Computed values

compound & symmetry & system & method & remark & result \\
\hline
bare hexagonal La2O3(0001) & - & O atom (bonded to C, and to La of the surface; accepting an H bond from O) of intact adsorbed acetylacetone (enol), coverage 0.83 per nm² & r2SCAN ΔSCF on r2SCAN+rVV10 geometries & its lab check passed, but had no case like this; at best metastable, as a reacted form is lower; a little less sure, as it converged slowly & core-level O 1s binding energy (from the vacuum level of the adsorbate-free surface, calibrated to one measured line) 535.39 eV \\
clean Ir(111) & - & ordered monolayer of the phosphonic acid C6H7O3P (R-PO(OH)2 → RPO3H* + ½ H2, R = phenyl), coverage 5.24 molecules nm⁻², 2 per surface cell & rev-vdW-DF2 & this kind of calculation missed its lab check; such tilts were far too large & mean tilt of the tails from the surface normal 7.5 degrees \\
six-coordinate site of α-AlF$_{3}$(01-12) & - & ligand transfer F* + Si(CH3)3(NMe2) → NMe2* + SiF(CH3)3, which hands NMe2 to a top Al atom (originally bonded to 6 F), surface area of 1.92 nm² per cell & HSE06-D3(BJ)//r2SCAN+rVV10 & not checked against measurements & adsorption energy before reaction (negative if bound) -1.34 eV; reaction energy (from the separated reactants to the separated products) 0.28 eV; reaction energy (from the separated reactants to the adsorbed products, before desorption) -1.26 eV; desorption energy of the gaseous product 1.55 eV; reaction energy (from the separated reactants to the separated products, in the surface's lowest form found) 0.11 eV \\
the product complex of the gas-phase silylation InF3 + SiHCl3 → In(SiCl3)F2 + HF & - & singlet & PBE0-D3(BJ)//ωB97X-D3(BJ) & not checked against measurements & enthalpy at 298 K relative to the separated reactants -72.7 kJ/mol \\
OH-terminated α-cristobalite SiO$_{2}$(101) with 4.9 OH nm⁻² as single silanols & - & reaction Ge-O-H* + SiCl4 → Ge-O-SiCl3* + HCl (next cycle's ligand exchange; following O-H* + GeCl4 → O-GeCl3* + HCl and then O-GeCl3* + H2O → O-GeCl2(OH)* + HCl and then O-GeCl2(OH)* + H2O → O-GeCl(OH)2* + HCl and then O-GeCl(OH)2* + H2O → O-Ge(OH)3* + HCl; the grafted Ge is bonded to one O of the surface), in-plane supercell area of 1.63 nm² & RPBE//r2SCAN+rVV10 & not checked against measurements & adsorption energy before reaction (negative if bound) 0.25 eV; reaction energy (from the separated reactants to the separated products) 0.10 eV; reaction energy (from the separated reactants to the separated products, at the best site found) 0.11 eV; reaction energy (from the separated reactants to the adsorbed products, before desorption) 0.11 eV; desorption energy of the gaseous product 0.00 eV \\
ferroelectric orthorhombic HfO$_{2}$ & - & strontium–hydrogen defect pair (Sr$_{\mathrm{Hf}}$–H$_{\mathrm{i}}$), charge 0, spin 1/2, about C1 symmetry, nucleus: Hf with 7 O at 2.01 to 2.32 Å, 2.09 Å from the atom with the most spin & HSE06 & this charge is never the stable one; the electron may be partly the host's own & net spin on the atom (in its Voronoi cell) -0.012 electrons; net s spin on the atom (in its PAW sphere) -0.001 electrons; net p spin on the atom (in its PAW sphere) -0.001 electrons; net d spin on the atom (in its PAW sphere) -0.011 electrons \\
(0001) surface of β-Si$_{3}$N$_{4}$ terminated by Cl (6.0 nm⁻²) and NH (6.0 nm⁻²) & - & etch step (*N)SiCl3 + HF(g) → *NH + SiCl3F(g) (HF breaking the last Si-N back bond; once the site has reacted with 2 HCl), simulation cell of 1.50 nm² & r2SCAN+rVV10 & includes the strain of a crowded layer & change in the cell's outward dipole (at the transition state, from the surface before the step) 0.04 e Å; change in the cell's outward dipole (after the step, with any gaseous product gone, from the surface before the step) 0.19 e Å \\
clean Mo(110) & - & band of the rock of CH3 bonded to C (mixed with the bend of CH bonded to two C and N; C-C stretch of CH3 bonded to C; the 2nd highest in wavenumber of 8 such; 4 modes per cell) at the reacting site after the step SiH3(NiPr2) → SiH3* + NiPr2*, in-plane cell area of 1.1 nm² & r2SCAN+rVV10 & such values missed their lab check in r2SCAN+rVV10; the product may have lower forms & harmonic wavenumber of the band's lowest mode 1105 cm-1; harmonic wavenumber of the band's highest mode 1132 cm-1 \\
a-In-Zn-O (cation ratio In:Zn = 1:2) & - & Zn atom (bonded to 4 O at 1.90 to 2.25 Å), quenched structure 7, no defects & HSE06 on r2SCAN geometries & such values missed their lab check; a learned potential made the glass & quadrupole coupling C_Q of ⁶⁷Zn 39.6 MHz \\
AlEt3 adsorbed on W(110), with half a layer of O in threefold hollows (2×1) & - & 0.88 intact molecules per nm² & r2SCAN+rVV10 & at best metastable, as a reacted form is lower in r2SCAN+rVV10 & net Bader charge on the adsorbate 0.23 e; work function change on adsorption -0.31 eV \\
the reaction CH3CH(CH3)OH* → CH3CH(CH2)OH* + H* on Ru(0001) precovered with 11.8 F per nm² & - & 1.02 nm² cell & rev-vdW-DF2 & the barrier may be too high, as the path starts above the reactants' lowest state & C-H distance in the transition state (breaking bond) 1.87 Å; magnitude of the transition state's imaginary frequency (rigid slab) 363 cm-1; net Bader charge on the adsorbate in the transition state 0.18 e; zero-point correction to the forward barrier -0.16 eV \\
amorphous In-Ga-Zn oxide (In:Ga:Zn = 3:1:1) & - & O atom (bonded to 3 In and 1 Zn; 2.64 Å from the defect) at an O vacancy holding one H (charge +1; as H on metal; the missing O was bonded to 3 In and 1 Zn; nearest metals In at 2.1 Å, In at 2.2 Å, Zn at 2.2 Å, In at 2.4 Å and Ga at 2.9 Å) & r2SCAN & such values missed their lab check; a learned potential made the glass & quadrupole coupling C_Q of ¹⁷O 2.35 MHz; field-gradient asymmetry η 0.59 \\
SiC & F-43m, No. 216 & under uniaxial compression along [111], all other stress components relaxed & PBEsol & - & true compressive stress (at 24% compressive strain) 114.5 GPa; true compressive stress (at 26% compressive strain) 111.5 GPa \\
TaB$_{2}$ & P6/mmm, No. 191 & tin diffusion via vacancies, substituting for Ta, as a complex with a vacant Ta site & PBEsol on r2SCAN geometries & not checked against measurements & solute-vacancy binding energy (positive if they attract) 0.32 eV \\
rutile GeO$_{2}$ & P4$_{2}$/mnm, No. 136 & substitutional iron impurity at the germanium site (FeGe), charge +1, spin 3/2, about D2h symmetry, nucleus: O with 3 Ge at 1.87 to 1.90 Å, 3.44 Å from the atom with the most spin, mean of 4 alike & HSE06 & - & isotropic ¹⁷O hyperfine coupling a -1.70 MHz; axial ¹⁷O hyperfine coupling b (A∥ = a + 2b) -0.56 MHz; quadrupole coupling eQVzz/h of ¹⁷O 8.06 MHz; field-gradient asymmetry η 0.14; net spin on the atom (in its Voronoi cell) 0.008 electrons; net s spin on the atom (in its PAW sphere) 0.001 electrons \\
ZrCl$_{2}$I$_{2}$ + HI → ZrClI$_{3}$ + HCl (gas-phase protonolysis) & - & - & transition-state theory with Eckart tunneling on PBE0-D3(BJ)//ωB97X-D3(BJ) & the same calculation in ωB97M-V missed its lab check on rates & log10 of the rate constant in cm³ molecule⁻¹ s⁻¹ (100 °C, high-pressure limit) -17.0; log10 of the rate constant in cm³ molecule⁻¹ s⁻¹ (200 °C, high-pressure limit) -16.2; log10 of the rate constant in cm³ molecule⁻¹ s⁻¹ (300 °C, high-pressure limit) -15.7; log10 of the rate constant in cm³ molecule⁻¹ s⁻¹ (400 °C, high-pressure limit) -15.3 \\
aqueous conversion of [Cd(C6H4O2)(OH)(H2O)]⁻ (roughly tetrahedral, singlet, ligand bound by 2 phenolic O) to [Cd(C6H4O2)(OH)]⁻ (trigonal planar, singlet, ligand bound by 2 phenolic O) & - & balanced by liquid water; ligand, in any protonation state: catecholate & r2SCAN-D4/SMD//B3LYP-D4 with no outer waters & not checked against measurements & standard Gibbs energy change at 25 °C 1.8 kJ/mol \\
amorphous InGaZnO$_{4}$ quenched at 3 K/ps & - & O atom (bonded to 1 In, 1 Ga and 1 Zn at 1.80 to 2.12 Å), quenched structure 6, no defects & r2SCAN & such values missed their lab check; a learned potential made the glass & quadrupole coupling C_Q of ¹⁷O 4.72 MHz; field-gradient asymmetry η 0.60 \\
ZnS & P6$_{3}$mc, No. 186 & cleavage along the (0001) plane, wurtzite structure, non-planar stepped cut through a 7.62 by 7.62 Å in-plane cell, included angle 60° & PBEsol on rescaled r2SCAN geometries & not checked against measurements; may depend on the slab's thickness & relaxed work of separation (both faces together, for the lowest structure found in r2SCAN) 1.46 J/m² \\
solid Cr(C6H7N)(CO)3 (C6H7N has SMILES Nc1ccccc1) & - & molecular crystal, SG P-1, 2 f.u./primitive cell & r2SCAN-D4//rev-vdW-DF2 & the same calculation in rev-vdW-DF2 missed its lab check on differences between like compounds; melting and decomposition are ignored; this method overstates metal-organics' vapor pressures, on average over tenfold & log10 of the vapor pressure in Pa (25 °C) -4.6; log10 of the vapor pressure in Pa (125 °C) 0.6; log10 of the vapor pressure in Pa (175 °C) 2.3; log10 of the vapor pressure in Pa (225 °C) 3.6; sublimation temperature at a vapor pressure of 1 Torr 444 K \\
a-Ga-Zn-O (cation ratio Ga:Zn = 1:1) & - & Ga atom (bonded to 4 O; 3.09 Å from the defect) at an O vacancy (charge 0; the missing O was bonded to 2 Ga and 1 Zn; nearest metals Zn at 1.4 Å, Ga at 1.7 Å, Ga at 3.0 Å, Ga at 3.1 Å and Ga at 3.4 Å) & HSE06 on r2SCAN geometries & such values missed their lab check; a learned potential made the glass & quadrupole coupling C_Q of ⁷¹Ga 21.6 MHz \\
the aqueous cleavage of the Si-O bond of SiF3-OSiH3 (a cluster model of SiO2) by acid hydrolysis with H3O⁺ & - & 4 further explicit waters, etchant at 1 mol/L, associative path & ωB97M-V/SMD//B3LYP-D4 & this method missed its lab check; probably too high, as the hydronium must stay beside the bond & electronic energy of the product complex relative to the separated reactants -18.4 kJ/mol \\
WOF$_{4}$* → WF$_{4}$* + O* step on Si-terminated t-WSi$_{2}$(112) at a N(CH$_{3}$)$_{2}$ precoverage of 3.2 nm⁻² & - & in-plane cell area 1.24 nm² & rev-vdW-DF2 & this method missed its lab check on clean surfaces' barriers; the barrier may be too high, as the path starts above the reactants' lowest state; the surface itself rearranges; a lower path, on which other bonds change too, may exist; any barrier to entering the layer is left out; only an estimate, as no saddle converged; further bonds break past the saddle & energy of the transition state relative to the gas-phase reactant 0.14 eV \\
MgZnO$_{2}$ & Pmc2$_{1}$, No. 26 & substitutional tungsten impurity at the magnesium site (WMg), ordered alloy & HSE06 & a further charge may be stable & highest stable charge 4 e; lowest stable charge 0.00 e \\
the gas-phase dissociative ionization e⁻ + Zr(NMe2)2(OH)2 → Zr(NMe2)(OH)2 + NMe2⁺ (rearranged) + 2 e⁻ & - & - & PBE0-D3(BJ)//ωB97X-D3(BJ) & not checked against measurements & thermochemical threshold energy at 0 K 9.41 eV \\
reaction Rh(acac)(cod)* → Rh(cod)* + acac* on Rh(211) precovered with 4.5 Si per nm² & - & 1.78 nm² cell, acac: acetylacetonate, cod: 1,5-cyclooctadiene & RPBE//rev-vdW-DF2 & the clean surface was searched harder than the layer; only an estimate, as no saddle converged; it binds differently on the clean surface & energy of the transition state less that on the clean surface, both relative to the gas 0.08 eV \\
zinc-blende BN & - & diffusion of boron-site iron via boron vacancies, path: the lowest for long-range travel, charge -3 & r2SCAN & not checked against measurements & migration barrier at a hydrostatic volume change of -1.5% 4.623 eV; migration barrier at a hydrostatic volume change of +1.5% 4.485 eV; migration barrier at -2% biaxial strain in the (001) plane in the most favourable orientation 4.295 eV; migration barrier at +2% biaxial strain in the (001) plane in the most favourable orientation 4.138 eV; migration barrier at -1% strain under uniaxial stress along [110] in the most favourable orientation 4.570 eV; migration barrier at +1% strain under uniaxial stress along [110] in the most favourable orientation 4.428 eV \\
Ge & Fd-3m, No. 227 & substitutional Mn on the Ge site at a perfect screw dislocation, Burgers vector 1/2⟨110⟩, line along ⟨110⟩, core structure: glide set, reconstructed with a double period, one defect per 16.1 Å of line & HSE06 on r2SCAN geometries & the same calculation in r2SCAN missed its lab check in Si; an electronic state is unsure & binding energy to the dislocation (positive if they attract, Fermi level 48% of the way up the gap, charge -1 at the core and -2 in the bulk) 1.10 eV; binding energy to the dislocation (positive if they attract, charge 0) 1.20 eV; binding energy to the dislocation (positive if they attract, charge -1) 1.14 eV \\
single In adatom on clean Si(100)-p(2×2) with buckled dimers & - & - & transition-state theory on rev-vdW-DF2 with r2SCAN+rVV10's prefactor & the same calculation in r2SCAN+rVV10 missed its lab check on barriers; the search for paths was incomplete & rate per path of hopping in the easiest direction (25 °C) 2.7e+08 s⁻¹; rate per path of hopping in the easiest direction (100 °C) 1.8e+09 s⁻¹; rate per path of hopping in the easiest direction (250 °C) 1.6e+10 s⁻¹; rate per path of hopping in the easiest direction (400 °C) 5.3e+10 s⁻¹ \\
gaseous Hf(OMe)3(OSiMe3) & - & name: trimethoxo(trimethylsiloxo)hafnium & G0W0@ωB97X-D3(BJ)//ωB97X-D3(BJ) & not checked against measurements & binding energy of occupied level 7 (counted from the highest, with levels of like energy grouped) 12.9 eV; binding energy of occupied level 8 (counted from the highest, with levels of like energy grouped) 13.4 eV; binding energy of occupied level 9 (counted from the highest, with levels of like energy grouped) 13.7 eV; binding energy of occupied level 10 (counted from the highest, with levels of like energy grouped) 14.3 eV; binding energy of occupied level 11 (counted from the highest, with levels of like energy grouped) 15.2 eV; binding energy of occupied level 12 (counted from the highest, with levels of like energy grouped) 15.3 eV \\
YAl$_{3}$N$_{4}$ & Cm, No. 8 & substitutional erbium impurity at the yttrium site (ErY), ordered alloy, chemical potentials vs. elemental references: 0 eV (Er), 0 eV (Y) & r2SCAN with HSE06 band edges + a polaron self-interaction correction & the guest's 4f shell is frozen; not checked against measurements & formation energy with Fermi level at valence band top (charge +1) -0.68 eV \\
hydroxylated anatase TiO2(001), with 4.7 terminal OH per nm² & - & I atom (bonded to Ti of the surface) of reacted SiH2I2 (split into H2ISi (on O) and I (on Ti)), coverage 0.78 per nm² & r2SCAN ΔSCF on r2SCAN+rVV10 geometries & not checked against measurements; the real surface's full reconstruction is left out; other products may be lower & core-level I 3d5/2 binding-energy shift (relative to I bonded to Si in gaseous SiH2I2) -2.50 eV; initial-state part of the I 3d5/2 shift (relative to I bonded to Si in gaseous SiH2I2) -0.80 eV; final-state (screening) part of the I 3d5/2 shift (relative to I bonded to Si in gaseous SiH2I2) -1.70 eV \\